| formula | symmetry | system | method | remark | electron effective mass [m_e] |
|---|---|---|---|---|---|
| C4Cl6 | C2/m | under an applied pressure of 3 GPa | r2SCAN+D3(BJ) | doubtful: two programs disagree under rVV10 | 1.37 |